Computed values

Formula  Symmetry  Functional  Remark  Magnetic moment [μB per atom]
ZrTiO4  Pca21  DFT (r2SCAN)  -  0.00
barium hafnium selenide BaHfSe3  P63cm, No. 185  r2SCANh  -  0.00
Li2Ca2NdYF12  P3  r2SCAN0  4f moments left out  0.00
copper zirconium oxide CuZrO3  Pnma, No. 62  DFT (r2SCAN)  -  0.00
magnesium molybdenum oxide Mg6Mo2O9  C2/m, No. 12  r2SCAN+U  -  0.00
calcium boride CaB4  P4/mbm, No. 127  DFT (r2SCAN)  -  0.00
magnesium vanadium selenide MgV2Se4  Pmc21, No. 26  r2SCAN+rVV10  -  0.57
manganese dicyanamide (MnC4N6)  -  DFT (r2SCAN)  -  0.00
TaMn2Fe6  Imm2  DFT (r2SCAN)  -  1.83